Simulation summary

Task: estimate the PET-OMat-S (machine-learned potential) result for RbKLu2S4 in C2/m.
Answer: bulk modulus 45 GPa

Q: What does DFT-PBEsol give for TiGeO4 in Cmmm (7.5 GPa)?
A: The volume is 9.6 Å³/atom.